SrAu4In (F-43m) by r2SCAN → density ρ 12.86 g/cm^3, average nearest-neighbor distance ⟨dNN⟩ 2.984 Å, a-axis lattice constant 7.997 Å, mean bond length between the Au site and its 6 nearest neighbours 2.828 Å
ordered Sn0.5Ge2.5C (Cmm2), at 8 GPa by HSE06 → computed band gap 0.00 eV
InCa2CsCl6 (R3) by r2SCAN → ΔHf -2.32 eV per atom
SrPtGe3 (I4mm) by WC → average volume per atom 20.4 Å^3/atom